Simulation summary

Formula	System	Functional	r(Cu-H) [angstrom]	Length of the shortest copper–copper bond [angstrom]	Cu-Cu bond length (max) [angstrom]	Cu(surface)-Si(adsorbate) bond distance [angstrom]
adsorbate-free Cu (111) facet	surface Cu atom (bonded to H and 9 Cu, and to Si of the adsorbate; 0.1 Å above the adsorbate-free surface's top heavy atom; one of 2 alike) beside intact adsorbed (di-sec-butylamino)silane, coverage = 1.14/nm2	r2SCAN+rVV10	1.62	2.51	2.58	2.37